{"formula": "FeMnV6", "sg": "#139", "xc": "DFT-r2SCAN", "shear modulus [GPa]": 77.2, "Young's modulus [GPa]": 191, "Poisson ratio": 0.24, "density [g/cm³]": 6.74, "hydrostatic bulk modulus [GPa]": 123, "universal anisotropy index": 0.24}
{"formula": "CaLa2Sn5", "sg": "#63", "xc": "DFT-r2SCAN", "volume [Å³ per atom]": 28.7}
{"formula": "Dy2Na3SbTe6", "sg": "#12", "xc": "DFT-HSE06", "remark": "4f levels left out", "computed least direct gap [eV]": 2.41, "computed band gap with spin-orbit coupling [eV]": 2.18, "computed least direct gap with spin-orbit coupling [eV]": 2.24}
{"formula": "thallium tin trichloride (TlSnCl3)", "sg": "#63", "xc": "r2SCAN+rVV10 shifted to the HSE06 gap", "refractive index at long wavelengths": 2.20, "electronic permittivity": 4.84, "refractive index at 589 nm": 2.33, "birefringence at long wavelengths": 0.082, "birefringence at 589 nm": 0.124, "Abbe number": 12}
{"formula": "double perovskite CuIrLa2O6", "sg": "#2", "xc": "r2SCAN+U", "states at the Fermi level [per eV per atom]": 0.063}
{"formula": "CaAg2Au4Al", "sg": "R-3m", "xc": "DFT-r2SCAN", "states at the Fermi level [per eV per atom]": 0.22}
{"formula": "AuNiRhZr", "sg": "#47", "xc": "DFT-r2SCAN", "interband ε2 (0.5 eV)": 4.3, "interband ε2 (0.75 eV)": 9.4, "interband ε2 (1 eV)": 16, "interband ε2 (1.25 eV)": 24, "interband ε2 (1.5 eV)": 34, "interband ε2 (2 eV)": 44}
{"formula": "Na3Pa2PuTe6", "sg": "#12", "xc": "r2SCAN+rVV10", "computed band gap [eV]": 0.09}
{"formula": "C14H17ClN2O3", "sg": "#2", "xc": "r2SCAN+rVV10", "volume [Å³ per atom]": 9.1}
{"formula": "AuNiY", "sg": "#12", "xc": "DFT-r2SCAN", "colour CIELAB (L*)": 80, "colour CIELAB (a*)": 1, "colour CIELAB (b*)": 1, "colour CIELAB (C*)": 2}
{"formula": "Ba2GeIn3Pt4", "sg": "#115", "xc": "DFT-r2SCAN", "nearest neighbours (Pt–Ge) [Å]": 2.66, "nearest neighbours (Pt–In) [Å]": 2.66, "nearest neighbours (Ba–Pt) [Å]": 3.48}
{"formula": "As2Se3SiY6", "sg": "#12", "xc": "DFT-r2SCAN", "formation energy [eV per atom]": -1.85}
{"formula": "BaZn3", "sg": "#63", "xc": "DFT-r2SCAN", "volume [Å³ per atom]": 23.8}
{"formula": "GaMg6Pt2", "sg": "#71", "xc": "DFT-r2SCAN", "width of hyperbolic range [eV]": 0.00, "mean interband ε2 from 800 to 2500 nm": 53}
{"formula": "La3CmO7", "sg": "#63", "xc": "DFT-r2SCAN", "electrons per atom (filled shells, La 5d)": 1.1, "band centre from the valence band top (filled shells, La 5d) [eV]": -2.87, "electrons per atom (filled shells, La 4f)": 0.2, "band centre from the valence band top (filled shells, La 4f) [eV]": -1.86, "electrons per atom (filled shells, Cm 6d)": 1.4, "band centre from the valence band top (filled shells, Cm 6d) [eV]": -3.60}
{"formula": "CuHfMgZn", "sg": "#216", "xc": "DFT-r2SCAN", "remark": "metallic, and in good metals electrons carry most of the heat", "bulk over shear modulus": 1.90, "longitudinal sound speed [km/s]": 4.61, "transverse sound speed [km/s]": 2.56, "mean sound speed [km/s]": 2.85, "Debye temperature [K]": 335, "minimum lattice thermal conductivity [W/(m K)]": 0.84}
{"formula": "B2Co7U3", "sg": "#194", "xc": "DFT-r2SCAN", "net magnetic moment [μB per atom]": 0.00}
{"formula": "C8H10N4NiO6S2", "sg": "P-1", "xc": "r2SCAN+rVV10", "mean Bader basin volume (Ni) [Å³]": 9.8, "mean Bader basin volume (C) [Å³]": 7.2, "mean Bader basin volume (O) [Å³]": 16.1, "mean Bader basin volume (N) [Å³]": 13.1, "mean Bader basin volume (H) [Å³]": 2.6, "mean Bader basin volume (S) [Å³]": 27.8}
{"formula": "Ca2MgPdSr", "sg": "#123", "xc": "DFT-r2SCAN", "shear modulus [GPa]": 15.3, "Young's modulus [GPa]": 39.1, "Poisson ratio": 0.28, "density [g/cm³]": 2.94, "hydrostatic bulk modulus [GPa]": 29.1, "universal anisotropy index": 0.32}
{"formula": "La5P4O", "sg": "I4", "xc": "r2SCAN+rVV10", "field gradient Vzz (P) [×10²¹ V/m²]": -0.46, "field gradient's asymmetry (P)": 0.98, "field gradient Vzz (O) [×10²¹ V/m²]": -1.86, "field gradient's asymmetry (O)": 0.00, "quadrupole coupling size (O) [MHz]": 1.15, "highest NQR line (O) [MHz]": 0.345}
{"formula": "La2AuZn3", "sg": "Fmmm", "xc": "DFT-r2SCAN", "width of hyperbolic range [eV]": 0.00, "mean interband ε2 from 800 to 2500 nm": 42}
{"formula": "GaAlTeS", "sg": "P3m1", "xc": "r2SCAN+SOC", "valence spin splitting [meV]": 0.00, "conduction spin splitting [meV]": 0.00, "conduction spin splitting coefficient α [eV Å]": 0.06}
{"formula": "As2Au2CaLi2", "sg": "#166", "xc": "DFT-r2SCAN", "nearest neighbours (Au–As) [Å]": 2.56, "nearest neighbours (Li–As) [Å]": 2.66, "nearest neighbours (Ca–As) [Å]": 3.17}
{"formula": "Cr2O7Zn2", "sg": "#8", "xc": "r2SCAN+U", "other spins edge below the valence band top [eV]": 1.16, "other spins edge above the conduction band bottom [eV]": 0.19}